Simulation summary

Compound & Space group & System & Theory & Remark & Result \\
\hline
NbSi2 & P6222 & Zr on Nb's site & r²SCAN & not checked against measurements & heat of solution of zirconium (references: bulk Zr and bulk Nb) 0.18 eV \\
Zr & P63/mmc & Mn on Zr's site & r²SCAN & not checked against measurements & solution energy of Mn relative to bulk Mn 0.19 eV \\
WSi$_2$ & I4/mmm & Ir incorporated on the W sublattice, Δμ$_i$ ≤ 0 and vacancy E$_f$ ≥ 0 as the only bounds on the rich limits, no limits from other compounds & r²SCAN & not checked against measurements; may not be converged with the cell's size & solution energy of Ir under W-rich conditions, relative to bulk Ir 1.20 eV; solution energy of Ir under Si-rich conditions, relative to bulk Ir 0.26 eV \\
ZrN & Fm-3m & Br bound to the Zr vacancy, Br coordination: 6 N + 4 Zr, vacancy E$_f$ included, Br ref.: HBr with H$_2$ evolved, Zr ref.: pure element & PBEsol on rescaled r2SCAN geometries & not checked against measurements & heat of solution without zero-point correction 7.98 eV; solution energy E$_{sol}$ with r²SCAN ZPE 7.99 eV \\